Computed values

Task: estimate the HISS result for a complex of Sc at the Hf position and H at an interstitial site in ordered Hf0.5Zr0.5O2 (space group Pc) (N↑ − N↓ equivalent to 1 μB at q = +1 and 0 μB at q = 0, higher-lying local minimum at q = +1) (remark: the host also self-traps holes; such barriers missed their lab check, and real ones can be far lower).
Answer: classical barrier to hole trapping by the defect in charge state 0, from configuration-coordinate curves 0.02 eV and Marcus hole-capture barrier, q = 0 0.02 eV

Task: estimate the DD-r2SCAN result for a complex of C at the O position and H at an interstitial site in monoclinic gallium oxide (O site, CN = 3 (Ga), d_avg = 1.91 Å, M = 0 μB (q = +3), 1 μB (q = +2), metastable at q = +3) (remark: it has rearranged away from the named sites; one charge is never the lowest (negative U); from an extrapolated curve; such barriers missed their lab check, and real ones can be far lower).
Answer: classical barrier for electron capture at charge state +3 (configuration-coordinate diagram) 0.46 eV

Q: What does DD-r2SCAN give for Bi at the La position in hexagonal lanthanum oxide (N↑ − N↓ equivalent to 0 μB at q = 0 and 1 μB at q = -1, higher-lying local minimum at q = 0) (remark: one charge is never the lowest (negative U); from an extrapolated curve; such barriers missed their lab check, and real ones can be far lower)?
A: The classical barrier for electron capture at charge state 0 (configuration-coordinate diagram) is 0.00 eV and the E_b (Marcus), electron capture, q = 0 is 0.00 eV.

Task: estimate the hybrid DFT (HSE06) result for Ti at the Ga position in gallium antimonide (total magnetization (μB): 1 for q = 0, 2 for q = -1) (remark: such barriers missed their lab check, and real ones can be far lower).
Answer: classical barrier for electron capture at charge state 0 (configuration-coordinate diagram) 0.22 eV, E_b (Marcus), electron capture, q = 0 0.21 eV and Marcus hole-capture barrier, q = -1 0.85 eV

Q: What does hybrid DFT (HSE06) give for a complex of F at the O position and H at an interstitial site in α-quartz silica (space group P3_221) (N↑ − N↓ equivalent to 0 μB at q = +2 and 1 μB at q = +1, higher-lying local minimum at q = +1) (remark: one charge is never the lowest (negative U); the pair isn't bound at some charges; the carrier changes its orbital on the way; one vibration describes it poorly; from an extrapolated curve; such barriers missed their lab check, and real ones can be far lower)?
A: The classical barrier for electron capture at charge state +2 (configuration-coordinate diagram) is 0.01 eV, the E_b (Marcus), electron capture, q = +2 is 0.00 eV, the classical barrier to hole trapping by the defect in charge state +1, from configuration-coordinate curves is 0.05 eV and the Marcus hole-capture barrier, q = +1 is 0.25 eV.

Q: What does DD-r2SCAN give for a complex of Mg at the Hf position and Ti at the Hf position in m-hafnium oxide (N↑ − N↓ equivalent to 0 μB at q = 0 and 1 μB at q = -1, higher-lying local minimum at q = -1) (remark: one charge is never the lowest (negative U); the host also self-traps holes; such barriers missed their lab check, and real ones can be far lower)?
A: The classical barrier to hole trapping by the defect in charge state -1, from configuration-coordinate curves is 2.21 eV and the Marcus hole-capture barrier, q = -1 is 1.76 eV.

Q: What does DFT (r2SCAN) give for C at the O position in baddeleyite (zirconia) (on O bonded to 4 Zr at 2.21 Å on average, magnetization 1 μB per cell at charge -1 and 0 μB per cell at charge -2) (remark: one charge is never the lowest (negative U); the host also self-traps holes; from an extrapolated curve; such barriers missed their lab check, and real ones can be far lower)?
A: The classical barrier to hole trapping by the defect in charge state -2, from configuration-coordinate curves is 0.54 eV.

Task: estimate the DD-r2SCAN result for a complex of Ge at the Si position and H at an interstitial site in β-silicon nitride (space group P6_3/m) (N↑ − N↓ equivalent to 1 μB at q = -2 and 0 μB at q = -3, higher-lying local minimum at q = -3) (remark: it has rearranged away from the named sites; one charge is never the lowest (negative U); the pair isn't bound at some charges; such barriers missed their lab check, and real ones can be far lower).
Answer: classical barrier for electron capture at charge state -2 (configuration-coordinate diagram) 0.08 eV and E_b (Marcus), electron capture, q = -2 0.08 eV

Task: estimate the HISS result for Mg on Si's site next to Si on C's site in 4H-SiC (space group P63mc) (on the hexagonal site of Si and the quasi-cubic site of C, net spin 1 μB at charge +1 and 0 μB at charge 0, in a metastable form at charge 0) (remark: it has rearranged away from the named sites; one charge is never the lowest (negative U); such barriers missed their lab check, and real ones can be far lower).
Answer: classical barrier for electron capture at charge state +1 (configuration-coordinate diagram) 1.79 eV and E_b (Marcus), electron capture, q = +1 1.13 eV

Q: What does DFT (r2SCAN) give for a complex of Mg at the Ga position and a Ga vacancy defect in gallium nitride (total magnetization (μB): 1 for q = +1, 0 for q = 0) (remark: the spin is unsure; such barriers missed their lab check, and real ones can be far lower)?
A: The classical barrier for electron capture at charge state +1 (configuration-coordinate diagram) is 0.71 eV, the E_b (Marcus), electron capture, q = +1 is 0.99 eV and the Marcus hole-capture barrier, q = 0 is 0.01 eV.